Q: What does r2SCAN with a full core hole give for an O atom (neighbours Zn at 1.99 Å (which has 4 O), In at 2.01 Å (5 O), In at 2.18 Å (6 O); 3.32 Å from the defect) at an O vacancy (charge 0; the missing O was bonded to 1 In and 3 Zn; nearest metals Zn at 1.6 Å, In at 1.7 Å, Zn at 1.8 Å, Zn at 2.8 Å and Zn at 3.3 Å) in amorphous InGaZnO4 (1 eV broadening, energy scale calibrated to ZnO's measured peak) (remark: such values missed their lab check; a learned potential made the glass; includes a lasting rearrangement of the glass)?
A: The X-ray absorption onset E_onset at the O K edge (0.25 Mb criterion) is 530.93 eV, the intensity-weighted mean energy of the O K-edge absorption (528–548 eV) is 538.34 eV, the 1st peak energy in O K-XANES (of 4 peaks) is 532.7 eV, the position of the 2nd of 4 oxygen K-edge absorption peaks is 535.2 eV, the O K-edge absorption peak energy (3rd of 4 peaks) is 537.3 eV and the energy position of peak 4 of 4 in the O K-edge X-ray absorption near-edge structure is 539.4 eV.